DFT results

- NH$_{2}$/H-terminated Si(100)-(2×1) (one of each per dimer, all NH$_{2}$ on the same side of the dimer row), band of the Si-N stretch of NH2 bonded to Si (mixed with the motion of the slab's own bonds; 4 modes per cell), A$_{cell}$ = 1.2 nm²: GGA-PBEsol average interatomic distance in the bonds that stretch 1.751 angstrom
- (101) surface of α-cristobalite SiO$_{2}$ with 4.9 Q³ silanols/nm², band of the O-H stretch of weakly hydrogen-bonded OH bonded to Si (the lower in wavenumber of 2 such; one mode per cell) at the reacting site before the step O-HfCl3* + NH3 → O-HfCl2(NH2)* + HCl (earlier: HfCl4 binds at O-H and loses Cl as HCl), A$_{cell}$ = 1.6 nm²: GGA-PBEsol average interatomic distance in the bonds that stretch 0.985 angstrom
- hydroxylated m-HfO$_{2}$($\bar{1}$11) surface (OH coverage: 2.3 nm⁻² terminal, 2.3 nm⁻² bridging), band of the antisymmetric Hf-O stretch of O bonded to three Hf (mixed with the skeletal bend at Hf bonded to Cl and six O; one mode per cell) at the reacting site before the step O-H* + O-HfCl3* → (O)2HfCl2* + HCl (earlier: HfCl4 binds at O-H and loses Cl as HCl), A$_{cell}$ = 1.3 nm²: rev-vdW-DF2 average interatomic distance in the bonds that stretch 2.030 angstrom
- NH$_{2}$/NH-terminated β-Si$_{3}$N$_{4}$(0001) (6.0 NH$_{2}$ nm⁻², 6.0 NH nm⁻²), band of the symmetric N-H stretch of weakly hydrogen-bonded NH2 bonded to Si (the lower in wavenumber of 2 such; 2 modes per cell) at the reacting site after the step N-H* + MoCl5 → N-MoCl4* + HCl, A$_{cell}$ = 1.5 nm²: rev-vdW-DF2 (remark: the product may have lower forms) average interatomic distance in the bonds that stretch 1.026 angstrom
- α-Al$_{2}$O$_{3}$(0001) (hydroxylated, bridging OH: 15.3 nm⁻²), band of the symmetric C-H stretch of CH3 bonded to C (2 modes per cell) at the reacting site after the step O-H* + Hf(MeCp)2Me(OMe) → O-Hf(MeCp)2(OMe)* + CH4, A$_{cell}$ = 1.4 nm²: r²SCAN+rVV10 (remark: the product may have lower forms) average interatomic distance in the bonds that stretch 1.095 angstrom, interatomic force constant along the bond axis, from the Cartesian Hessian 29.1 eV/Å²
- OH/H-terminated Ge(100)-(2×1) (one of each per dimer, all OH on the same side of the dimer row), band of the symmetric N-C stretch of CH3 bonded to N (mixed with the rock of CH3 bonded to N; 3 modes per cell) at the reacting site after the step O-H* + Hf(NMe2)4 → O-Hf(NMe2)3* + HNMe2, A$_{cell}$ = 1.3 nm²: r²SCAN+rVV10 (remark: the product may have lower forms) average interatomic distance in the bonds that stretch 1.451 angstrom, interatomic force constant along the bond axis, from the Cartesian Hessian 20.2 eV/Å², band composition (share of the assigned motion) 52 %
- clean Ru(0001), band of the antisymmetric C-H stretch of CH3 bonded to three Ru (one mode per cell) at the reacting site before the step Me* + H* → CH4 (earlier: CH4 dissociates at a bond to H), A$_{cell}$ = 1.0 nm²: rev-vdW-DF2 average interatomic distance in the bonds that stretch 1.130 angstrom